{"formula": "Y₂AlGe₃(1 0 3) surface", "sg": "Pnma, #62", "xc": "r2SCAN", "electron work function [eV]": 3.40}
{"formula": "Zr₄Pt₂C(1 1 0) surface", "sg": "Fd3̄m, #227", "xc": "r2SCAN", "electron work function [eV]": 3.53}
{"formula": "YNiCu(1 1 0) surface", "sg": "Pmma, #51", "case": "spin-restricted", "xc": "r2SCAN", "electron work function [eV]": 3.24}
{"formula": "Zn₄Al(0001) surface", "sg": "R3̄m, #166", "xc": "r2SCAN", "electron work function [eV]": 4.37}
{"formula": "Ho2Al3", "sg": "Fdd2", "case": "(100) surface", "xc": "r2SCAN", "electron work function [eV]": 3.56}
{"formula": "ThAsTe(0 0 1) surface", "sg": "P4/nmm, #129", "xc": "r2SCAN", "electron work function [eV]": 4.44}
{"formula": "Hf₃Sn(0 0 1) surface", "sg": "Cmcm, #63", "xc": "r²SCAN+rVV10", "electron work function [eV]": 4.30}
{"formula": "Au₂Cd₃(202̄5) surface", "sg": "R3̄m, #166", "xc": "r2SCAN", "electron work function [eV]": 4.02}
{"formula": "Ta₂Si(1 3 0) surface", "sg": "Fddd, #70", "xc": "r2SCAN", "electron work function [eV]": 4.46}
{"formula": "Hf₃Zr₂Al₂Si₂(1 0 0) surface", "sg": "P2₁/c, #14", "xc": "r2SCAN", "electron work function [eV]": 4.75}
{"formula": "AcTe", "sg": "Fm-3m", "case": "(110) surface", "xc": "LDA", "electron work function [eV]": 2.82}
{"formula": "CaMgZn(1 2 0) surface", "sg": "Amm2, #38", "xc": "r2SCAN", "electron work function [eV]": 3.13}
{"formula": "Hf2AsTe2", "sg": "R-3m", "case": "(0001) surface", "xc": "PBEsol", "electron work function [eV]": 4.80}
{"formula": "Na2Th3Te6", "sg": "C2/m", "case": "(001) surface", "xc": "r²SCAN+rVV10", "electron work function [eV]": 2.35}
{"formula": "K₃Au₅In(1 0 1) surface", "sg": "Imma, #74", "xc": "r2SCAN", "electron work function [eV]": 2.61}
{"formula": "HoY₃(101̄0) surface", "sg": "P6₃/mmc, #194", "xc": "r2SCAN", "electron work function [eV]": 3.27}
{"formula": "Cu₂GeTe₃(0 1 0) surface", "sg": "Imm2, #44", "xc": "LDA", "electron work function [eV]": 4.75}
{"formula": "BaRh₂P₂(0 0 1) surface", "sg": "I4/mmm, #139", "xc": "r2SCAN", "electron work function [eV]": 1.61}
{"formula": "HfZr₂N₃(101̄2) surface", "sg": "P3̄m1, #164", "xc": "r²SCAN+rVV10", "electron work function [eV]": 2.23}
{"formula": "ScAg₂Cd(2 1 1) surface", "sg": "Fm3̄m, #225", "xc": "r2SCAN", "electron work function [eV]": 3.75}
{"formula": "half-Heusler TiNiSb(1 0 0) surface", "xc": "r2SCAN", "electron work function [eV]": 4.01}
{"formula": "SrCdGa₃(1 1 0) surface", "sg": "I4̄m2, #119", "xc": "r2SCAN", "electron work function [eV]": 3.68}
{"formula": "Hf₃SiC(1 3 0) surface", "sg": "Cmcm, #63", "xc": "r2SCAN", "electron work function [eV]": 4.07}
{"formula": "cubic Laves phase HfW₂(2 1 1) surface", "xc": "r2SCAN", "electron work function [eV]": 4.03}